- non-crystalline Ge20Si12As5Se63: r2SCAN+rVV10 (remark: a learned potential made the glass) electronic contribution to the dielectric constant 6.22, εs 9.44
- non-crystalline As31Te69: r2SCAN with HSE06's shift (remark: a learned potential made the glass; this method failed a lab check: Tauc gap, between like materials) computed band gap energy by the Tauc method 0.695 eV
- non-crystalline Hf0.5La0.39Al0.11O1.43N0.214: r2SCAN+rVV10 (remark: a learned potential made the glass; this method failed its lab check; its conductivities tend to be low) vibrational thermal conductivity at 600 K in the Allen–Feldman model 0.865 W m-1 K-1
- non-crystalline 58HfO2-30GeO2-12SiO2 (mol%): r2SCAN+rVV10 (remark: a learned potential made the glass) Born effective charge averaged over Ge atoms 3.63 e, Born effective charge averaged over Hf atoms 4.78 e, Born effective charge averaged over O atoms -2.14 e, Born effective charge averaged over Si atoms 3.58 e
- amorphous In11Se89: r2SCAN with HSE06's shift (remark: a learned potential made the glass) n at 1550 nm 2.799
- non-crystalline 51.8In2O3-30Ga2O3-18.2SnO2 (mol%): r2SCAN+rVV10 (remark: a learned potential made the glass) glass-limit thermal conductivity at 300 K from Cahill's formula 0.93 W m-1 K-1, Cahill–Pohl κ_min(T → ∞) 1.0 W m-1 K-1, longitudinal speed of sound 5.09 km s⁻¹, shear wave speed 2.56 km s⁻¹
- non-crystalline 61GeO2-39TiO2 (mol%): r2SCAN meta-GGA (remark: a learned potential made the glass) low-frequency dielectric constant 10.053
- non-crystalline 27.4Ta2O5-45.9HfO2-26.8SiO2 (mol%): r2SCAN with HSE06's shift (remark: a learned potential made the glass) computed band gap energy by the Tauc method 4.905 eV, n at 633 nm 1.960